oxygen on a monolayer of Os on Ir on Os(0001) at +4% strain; the mean of r2SCAN and BEEF-vdW; ΔE_ads(O, θ = 1/4 ML): -2.98 eV; E_ads(O) from 1/4 to 1/2 ML: -2.39 eV; differential O adsorption energy from 1/2 to 1 ML: -1.80 eV; work function change at 1/4 ML: -0.01 eV; ν⊥(O) at 1/4 ML: 459 cm^-1; energy change on swapping the surface and subsurface layers under oxygen: 0.026 eV atom⁻¹
As for Si in plane 3 (site 1, with 4 Si as neighbours) at a contact of amorphous Ti0.50Si0.50 on Si, sample 17; HSE06 + SOC; E_seg relative to the bulk: -0.63 eV; n-SBH change: -0.471 eV
oxygen adsorbed on Co(0001) after dosing 30 L O2 at 400 K; kinetic Monte Carlo on the mean of r2SCAN and BEEF-vdW (remark: a bulk oxide is more stable); oxygen surface coverage: 0.34 ML
N migrating along C-O-Si⁴⁺ (C substituting for Si⁴⁺) in amorphous SiO2 (model A, across 2, Si-O-Si bond angle 123°); r2SCAN (VASP, on a learned potential's structure, repeats: 2x2x1); formation energy referenced to the atom in crystalline Si: 1.89 eV
oxygen adsorbed on Hf(0001) with a subsurface Nb layer; BEEF-vdW (VASP, free layers: 4, k points: 12, layers: 7) (remark: may be unconverged); work function change at 1/4 ML: -0.09 eV
P substituting for Si in plane 1 (site 1, 4 Si neighbors) at the a-Ti0.33Si0.67/Si interface, sample 3; HSE06 (VASP, unrelaxed); E_seg relative to the bulk: -0.5 eV; n-SBH change: -0.500 eV
Sb substituting for Si in plane 4 (site 3, 4 Si neighbors) at the a-Ti0.50Si0.50/Si interface, sample 7; DFT-r2SCAN; ΔV (doped − undoped): 7.34 Å³; remaining energy difference once the dopant is removed: 0.0021 eV; residual volume change after dopant removal (absolute value): 0.012 Å³
a Σ11(113) grain boundary in Cu; r2SCAN (VASP, on a learned potential's structure, cutoff ev: 450, grain ang: 15, mesh ang: 45, relaxed ang: 10); grain boundary energy: 0.36 J m-2
oxygen left on a one-atom-thick palladium overlayer on the (111) face of platinum by an exposure of 3 L to O2 at 350 K; kinetic Monte Carlo on r2SCAN (VASP); oxygen surface coverage: 0.06 ML
a (11-21) grain boundary in Ru; r2SCAN (our DFT code, on a learned potential's structure, mesh ang: 32); grain boundary energy: 1.03 J m-2
substitutional Ga on Si site 4 (2 Ti and 4 Si neighbors) in layer 2 of the a-Ti0.50Si0.50/Si interface (sample 9); a tunnelling model on HSE06 + SOC; log10 of the specific contact resistance in Ω cm²: -8.24
oxygen adsorbed on Ni(111) after dosing 30 L O2 at 200 K; r2SCAN (VASP); adsorption energy E_ads of the final O adatoms: -1.40 eV; ⟨E_ads(O)⟩: -2.14 eV
C substituting for Ge in plane 2 (site 3, 2 Ge and 2 Si neighbors) at the a-Ti0.62(Si,Ge)0.38/Si0.5Ge0.5 interface, sample 1; HSE06 + SOC; E_seg relative to the bulk: -0.08 eV; n-SBH change: -0.07 eV
oxygen on a monolayer of Pt on Ir(111), after 30 L of O2 at 400 K; kinetic Monte Carlo on the mean of r2SCAN and BEEF-vdW; oxygen surface coverage: 0.00 ML
C hop via O-Si⁴⁺-O (Si(001)/SiO2 interface, model B, around site 32, ∠Si-O-Si 157°/152°, strain ε = +4.0%); HSE06 (CP2K, on a learned potential's structure); formation energy referenced to the atom in crystalline Si: 3.89 eV
substitutional Sb on Si site 2 (2 Ge and 2 Si neighbors) in layer 3 of the a-Ti0.50(Si,Ge)0.50/Si0.5Ge0.5 interface (sample 12); r2SCAN (our DFT code, on VASP's structure, k points: 4, spin orbit: False); E_seg relative to the bulk: -0.82 eV; n-SBH change: -0.870 eV
oxygen on a monolayer of Tc on Ru(0001); r2SCAN (VASP); ΔE_ads(O, θ = 1/4 ML): -3.72 eV; ν⊥(O) at 1/4 ML: 518 cm^-1
Al substituting for Si in plane 4 (site 4, 4 Si neighbors) at the a-Ti0.50Si0.50/Si interface, sample 9; DFT-r2SCAN; ΔV (doped − undoped): 1.48 Å³; remaining energy difference once the dopant is removed: 0.0014 eV; residual volume change after dopant removal (absolute value): 0.28 Å³
Sn for Si in plane 3 (site 1, with 4 Si as neighbours) at a contact of amorphous Ti0.50Si0.50 on Si, sample 14; DFT-r2SCAN (remark: the film changed); ΔV (doped − undoped): 11.9 Å³; remaining energy difference once the dopant is removed: -0.086 eV; residual volume change after dopant removal (absolute value): 4.5 Å³
O_ads on (0001)-oriented Tb; r2SCAN (VASP, four layers) (remark: unreliable for Cr and the heavier lanthanides); ΔE_ads(O, θ = 1/4 ML): -6.43 eV
phosphorus interstitial at site 3 (2 Ti, 2 Ge and 2 Si neighbours) in an amorphous Ti0.50(Si,Ge)0.50 contact layer on Si0.5Ge0.5 (sample 17); a tunnelling model on HSE06 + SOC; log10 of the specific contact resistance in Ω cm²: -8.68
a Σ3(112) grain boundary in Cu with S in hole 1; DFT-r2SCAN; grain boundary excess volume: 1.11 Å; specific resistance AR: 0.674 fΩ m²
O-doped Mo Σ11(332) grain boundary (substitution at the loose site); r2SCAN (our DFT code, on a learned potential's structure, transmission mesh ang: 130); specific resistance AR: 0.921 fΩ m²
Σ9(221) GB in Mo; r2SCAN (VASP, on a learned potential's structure, cutoff ev: 450, mesh ang: 45, semicore: True); grain boundary energy: 2.297 J m-2